Calculated properties

RPBE ΔSCF on r2SCAN+rVV10 geometries run on clean NiSi(010) surface (indexed in Pnma with b as the shortest axis), surface Ni atom (bonded to 4 Si, and to S of the adsorbate; level with the adsorbate-free surface's top heavy atom) beside adsorbed atomic S, adsorption density 0.89 nm⁻² (remark: its lab check passed, but had no case like this; the thin slab distorts; the surface is metastable, as it has a lower form; a bond of the surface opens) finished: Ni 2p3/2 chemical shift referenced to the substrate's own Ni 2p3/2 line = -0.71 eV